First-principles data

Task: estimate the DFT (r2SCAN) result for Li5La5Si4N12 (P-4b2).
Answer: mean Bader basin volume (Li) 3.3 Å³, mean Bader basin volume (La) 19.6 Å³, mean Bader basin volume (Si) 3.3 Å³ and mean Bader basin volume (N) 17.7 Å³

Q: What does DFT (r2SCAN) give for tristrontium tungstate (Cc)?
A: The mean Bader basin volume (Sr) is 16.4 Å³, the mean Bader basin volume (W) is 8.6 Å³ and the mean Bader basin volume (O) is 14.3 Å³.

Q: What does DFT (r2SCAN) give for ScCoRh2C (P4/mmm)?
A: The mean Bader basin volume (Sc) is 9.9 Å³, the mean Bader basin volume (Co) is 12.0 Å³, the mean Bader basin volume (Rh) is 16.9 Å³ and the mean Bader basin volume (C) is 7.7 Å³.

Task: estimate the r2SCAN+U result for Li2NiW2O8 (P-1).
Answer: mean Bader basin volume (Li) 2.9 Å³, mean Bader basin volume (Ni) 8.8 Å³, mean Bader basin volume (W) 8.9 Å³ and mean Bader basin volume (O) 12.7 Å³

Q: What does r2SCAN+rVV10 give for TlBaScCl6 (P-31c)?
A: The mean Bader basin volume (Tl) is 32.9 Å³, the mean Bader basin volume (Ba) is 28.7 Å³, the mean Bader basin volume (Sc) is 9.6 Å³ and the mean Bader basin volume (Cl) is 34.5 Å³.

Q: What does r2SCAN+rVV10 give for Rb2SrSn2Te4 (C2/m)?
A: The mean Bader basin volume (Rb) is 29.5 Å³, the mean Bader basin volume (Sr) is 20.5 Å³, the mean Bader basin volume (Sn) is 28.1 Å³ and the mean Bader basin volume (Te) is 51.1 Å³.

Task: estimate the DFT (r2SCAN) result for CoNiRh (Imm2).
Answer: mean Bader basin volume (Co) 10.5 Å³, mean Bader basin volume (Ni) 10.8 Å³ and mean Bader basin volume (Rh) 14.6 Å³

Q: What does DFT (r2SCAN) give for RhSnRuO6 (P42nm)?
A: The mean Bader basin volume (Rh) is 11.1 Å³, the mean Bader basin volume (Sn) is 9.9 Å³, the mean Bader basin volume (Ru) is 10.6 Å³ and the mean Bader basin volume (O) is 11.3 Å³.